Calculated properties

Hf₂NbC₂ (R3̄m, no. 166) was studied in r²SCAN, where its formation energy equals -0.82 eV/atom. Within r²SCAN, Hf₃ZrC₂N₂ (Cmmm, no. 65) is found to have a formation energy of -1.59 eV/atom.